Simulation summary

Within r2SCAN, averaged at 300 K, SnP2S6 in R3 is found to have a mean hole effective mass mh* of 1.33 mₑ.
Within r2SCAN, averaged at 300 K, BeGeN₂ in No. 26 is found to have a mean hole effective mass mh* of 1.18 mₑ.
Within r2SCAN+rVV10, averaged at 300 K, RhTe6Cl3 in R-3c is found to have a mean hole effective mass mh* of 0.64 mₑ.
Within r2SCAN, averaged at 300 K, Sr2SnSiO6 in Fm-3m is found to have a mean hole effective mass mh* of 1.73 mₑ.
Within r2SCAN+rVV10, averaged at 300 K, Mg₂CdAs₂ in No. 164 is found to have a mean hole effective mass mh* of 0.43 mₑ.
inverse spinel magnesium thioindate in No. 74 was studied in r2SCAN+rVV10, averaged at 300 K, where its mean hole effective mass mh* equals 1.35 mₑ.
InGaSe₂ in No. 160 was studied in r2SCAN+rVV10, averaged at 300 K, where its mean hole effective mass mh* equals 0.33 mₑ.
Ra₂HfO₄ in No. 139 was studied in a calculation of effective masses (r2SCAN on HSE06's structure, without spin-orbit coupling), where its mean hole effective mass mh* equals 1.40 mₑ, its conduction-band density of states effective mass equals 0.57 mₑ, its effective electron mass mn* in the direction of lowest mass equals 0.47 mₑ, its effective electron mass mn* in the direction of largest mass equals 0.87 mₑ, its interband spacing to the next-higher band at the electron band edge equals 0.17 eV and its hole DOS mass equals 3.71 mₑ.
Within r2SCAN, averaged at 300 K, BaCu₂SnSe₄ (BCTSe) in No. 40 is found to have a mean hole effective mass mh* of 1.49 mₑ.
Ca₂Mn₄As₃P in No. 164 was studied in r2SCAN+rVV10, averaged at 300 K, where its mean hole effective mass mh* equals 0.46 mₑ.
Within r2SCAN, averaged at 300 K, LiFeSe₂ in No. 122 is found to have a mean hole effective mass mh* of 1.09 mₑ.
SrZnSi₂O₆ in No. 15 was studied in r2SCAN, averaged at 300 K, where its mean hole effective mass mh* equals 5.07 mₑ.
ilmenite-type TiSnO₃ was studied in r2SCAN+rVV10, averaged at 300 K, where its mean hole effective mass mh* equals 0.46 mₑ.
AgNO3·H2O in C2 was studied in r2SCAN, averaged at 300 K, where its mean hole effective mass mh* equals 3.90 mₑ.
Within r2SCAN+rVV10, without spin-orbit coupling, averaged at 300 K, Ca₂HfP₂Br₂ in No. 166 is found to have a mean hole effective mass mh* of 0.29 mₑ.
RaBeO₂ in No. 64 was studied in r2SCAN, averaged at 300 K, where its mean hole effective mass mh* equals 1.86 mₑ.
VSbO₄ (vanadium antimonate) in No. 15 was studied in r2SCAN, averaged at 300 K, where its mean hole effective mass mh* equals 1.03 mₑ.
Within r2SCAN, averaged at 300 K, PbZrO₃ (lead zirconium oxide) in No. 55 is found to have a mean hole effective mass mh* of 0.87 mₑ.
Within PBE, averaged at 300 K, TlSbS₂ (thallium antimony disulfide) in No. 11 is found to have a mean hole effective mass mh* of 0.69 mₑ.
Cs₂Sn₂O₃ in No. 62 was studied in r2SCAN+rVV10, averaged at 300 K, where its mean hole effective mass mh* equals 3.52 mₑ.
Within r2SCAN+rVV10, averaged at 300 K, Mn₃GeS₄ in No. 139 is found to have a mean hole effective mass mh* of 0.17 mₑ.
Ga₄P₃SCl in No. 62 was studied in r2SCAN+D4, averaged at 300 K, where its mean hole effective mass mh* equals 0.33 mₑ.
GeI₂ (germanium(II) iodide) in No. 166 was studied in r2SCAN+D4, averaged at 300 K, where its mean hole effective mass mh* equals 1.20 mₑ.
Within r2SCAN+rVV10, averaged at 300 K, Ca₂InTe₂I₃ in No. 156 is found to have a mean hole effective mass mh* of 1.53 mₑ.
Within a calculation of effective masses (r2SCAN on HSE06's structure, without spin-orbit coupling), InGaO₃ in No. 161 is found to have a mean hole effective mass mh* of 2.41 mₑ, a conduction-band density of states effective mass of 0.22 mₑ, an effective electron mass mn* in the direction of lowest mass of 0.22 mₑ, an effective electron mass mn* in the direction of largest mass of 0.23 mₑ, an interband spacing to the next-higher band at the electron band edge of 3.53 eV and a hole DOS mass of 9.61 mₑ.
Within r2SCAN+rVV10, averaged at 300 K, SnICl in Pnma is found to have a mean hole effective mass mh* of 1.209 mₑ.
Within r2SCAN, averaged at 300 K, SrCdSi₂O₆ in No. 15 is found to have a mean hole effective mass mh* of 2.93 mₑ.
Mg₂NCl (magnesium nitride chloride) in No. 166 was studied in r2SCAN+rVV10, averaged at 300 K, where its mean hole effective mass mh* equals 1.80 mₑ.
Within r2SCAN+rVV10, averaged at 300 K, CuInSi₂As₄ in No. 82 is found to have a mean hole effective mass mh* of 0.41 mₑ.
Within r2SCAN+rVV10, averaged at 300 K, Ge7Si5 in P31m is found to have a mean hole effective mass mh* of 0.35 mₑ.
AlCrTe₂ in No. 122 was studied in r2SCAN+rVV10, averaged at 300 K, where its mean hole effective mass mh* equals 3.94 mₑ.
Within PBE, averaged at 300 K, KSbS₂ in No. 15 is found to have a mean hole effective mass mh* of 1.38 mₑ.